With r²SCAN, we obtain for CrNbSi (P-62m) a magnetic moment per atom of 0.7 μB/atom.
Calculations on Zr2TiC3 (P-3m1) with r²SCAN yield a magnetic moment per atom of 0.0 μB/atom.
Calculations on chalcopyrite cadmium silicon arsenide (light: lamp, lifetime: 1, gap: G0W0, bands: semilocal) with a photovoltaic cell's simulation (drift-diffusion, with G0W0's gap and AMSET on r2SCAN's bands) yield a PV cell efficiency (lamp illumination) of 21.4 %, an open-circuit voltage under lamp illumination of 0.62 V, a short-circuit current per unit incident power under lamp illumination of 470 mA/W and a FF under lamp light of 74 %.
Calculations on Bi3O2S3 (I4/mmm) with G0W0@HSE06 with spin-orbit coupling yield an E_inv (G0W0, negative for inverted bands) of 0.68 eV and a G₀W₀ margin of the topological class of 0.68 eV.
Calculations on Ba2GeS4 (Pnma) with r2SCAN+rVV10 yield a magnetic moment per atom of 0.0 μB/atom.
Calculations on Au2Pt2Mg7 (Imm2) with r²SCAN yield a mass fraction released as Mg in the first step of 5.1 %.
With r2SCAN+rVV10, we obtain for SnSb2Te4 (R-3m) a formation energy from the elements of -0.2 eV per atom. Measurements on it find a formation enthalpy of -140.4 kJ/mol (298 K, EMF).
With r²SCAN, we obtain for Ca2Ba3Si2N6(111) surface (C2/c) a specific surface energy of 1.0 J/m².
Calculations on potassium gallium hydride (KGaH4) (Pnma) with r²SCAN yield a reaction energy for H2 evolution of 0.31 eV per molecule and a weight fraction released as H2 in the first step of 1.79 %.
Calculations on Ge3Te2S(10-13) surface (P-3m1) with r2SCAN+rVV10 (remark: perhaps lowered by a distortion) yield a specific surface energy of 0.3 J/m².
With r²SCAN, we obtain for Nb3AlC2 (P63/mmc) a shear modulus of 149 GPa and a Young modulus of 362 GPa.
With r²SCAN, we obtain for BaTe2O6 (Cmcm) a ρ of 6.12 g/cm^3, an energy above the lowest-energy combination of other phases of -21 meV atom⁻¹ and a cohesive energy per atom of 4.30 eV per atom.
With r²SCAN, we obtain for Cu2CaSe2 (P-3m1) a V/N of 20 Å³/atom.
With r²SCAN, we obtain for Ba2Sn2Bi (Immm) an incompressibility of 35 GPa.
Calculations on normal spinel magnesium aluminate(100) surface with r²SCAN (remark: may be polar) yield a specific surface energy of 2.5 J/m². In the lab, MgAl2O4 (spinel, Fd-3m) shows a mean surface energy of 1.8 J/m² (surface enthalpy, average over faces, derived indirectly, oxide melt solution calorimetry).
With r²SCAN, we obtain for ZrGaN2 (P4/mmm) a shear modulus of 98 GPa and a Young modulus of 255 GPa.